According to DFT (r2SCAN), a (100)-oriented BaMg2AuZn surface [I4mm, no. 107] (4.5 Å slab) has an average nearest-neighbor distance of 2.745 Å, a slab thickness between the outermost nuclei of 3.143 Å and a min. internuclear distance of 2.541 Å.
According to r2SCAN+SOC, a neutral Pd vacancy (VPd) in YRhPdIn [F-43m, no. 216] (32-atom supercell, referenced to the pure elements) (remark: doubtful: it includes the strain energy of another functional's geometry) has a formation energy of 0.86 eV.
According to hybrid DFT (HSE06), the (10-10) surface of Mg2MnNi3 [P63/mmc] (8.4 Å film) has a DOS near EF (about ±0.2 eV) of 0.273 states/eV per atom, a DOS spin polarization near EF of -20.46 % and a largest local spin magnetic moment μ_spin of 3.898 μB.
At the DFT-PBEsol level, a (010) thin film of SrNiF4 (film thickness ~7 Å, plane indexed on the ordered lattice) (remark: not the ground state) shows an IP of 5.66 eV.
At the DFT-PBEsol level, a neutral In vacancy (VIn) (site 1 of 3) in Ca2AgIn8 [P4/mmm, no. 123] (33-atom supercell, referenced to the pure elements) shows a formation energy of 0.76 eV.
At the hybrid DFT (HSE06) level, substitutional N on the O site (NO) (next to 1 Hf and 1 Zr) in Ba3Hf2ZrO9 [P-3m1, no. 164] (substitution level 1/18) shows a total spin magnetic moment of the cell of 1 μB.
According to DFT (LDA), a (100)-oriented Fe3Ni2 surface [Pmna, no. 53] (8.0 Å slab) (remark: doubtful: it includes the strain energy of another functional's geometry) has a surface formation energy of 3.00 J m-2.
At the DFT (r2SCAN) level, a (001)-oriented Sc3Ag2Ga4 surface [C2/m, no. 12] (7.3 Å slab) shows a surface formation energy of 1.17 J m-2.
According to vdW-DF3-opt1, V2ZnN [P63/mmc, no. 194] has a DOS near EF (about ±0.4 eV) of 0.677 states/eV per atom.
At the DFT-PBEsol level, substitutional Ba on the K site (BaK) in K2LiCrF6 [Fm-3m, no. 225] (substitution level 1/8) shows a total spin magnetic moment of the cell of 13 μB and a largest local spin magnetic moment μ_spin of 3.002 μB.
At the N12 level, substitutional Mn on the Al site (MnAl) in Pt3Al [I4/mcm, no. 140] (substitution level 1/8) shows a total spin magnetic moment of the cell of 4.353 μB and a largest local spin magnetic moment μ_spin of 3.669 μB.
According to DFT (r2SCAN), substitutional Cu on the Sn site (CuSn) in hexagonal PtSn (substitution level 1/16) has a DOS near EF (about ±0.4 eV) of 0.349 states/eV per atom.